DFT results

ScNi2 (space group Fd-3m), Hf substituting for Sc, 1 in 8 by vdW-DF2 (remark: doubtful: the average over energy may be far from the value at the Fermi level itself, and can even change the other way) -> mean density of states in a window of roughly ±0.4 eV centred on E_F 0.784 states/eV per atom
trigonal CaTe3Y2 (space group P-3m1), neutral native Y interstitial, simulation box of 24 atoms by MS0 -> mean density of states in a window of roughly ±0.4 eV centred on E_F 0.476 states/eV per atom
hexagonal Se8TaW3 (space group P-6m2), Sb substituting for W (site 2 of 2), 1/9 substitution by r²SCAN+rVV10 -> mean density of states in a window of roughly ±0.4 eV centred on E_F 0.288 states/eV per atom
AlB2-type B2Hf (space group P6/mmm), Ta substituting for Hf, 1/8 substitution by HISS -> mean density of states in a window of roughly ±0.4 eV centred on E_F 0.114 states/eV per atom
orthorhombic Rh5Ti6V (space group Cmmm) by GAM -> mean density of states in a window of roughly ±0.4 eV centred on E_F 0.969 states/eV per atom
tetragonal Cl4FIn2V (space group P4/mmm) by PBEsol -> mean density of states in a window of roughly ±0.4 eV centred on E_F 0.364 states/eV per atom, near-E_F spin polarization 99.53 %, maximum site-projected spin moment 1.870 μ_B
hexagonal Mo2S8WZr (space group P-6m2), neutral S-site vacancy (site 2 of 4), simulation box of 36 atoms by LDA -> mean density of states in a window of roughly ±0.4 eV centred on E_F 0.182 states/eV per atom
CoCuIn2 (space group P4/mmm) by r²SCAN+rVV10 -> mean density of states in a window of roughly ±0.4 eV centred on E_F 0.373 states/eV per atom, maximum site-projected spin moment 1.124 μ_B